r²SCAN run on Ag3 Au1 In8 (No. 87) finished: energy relative to the P422 order = 0.659 meV/atom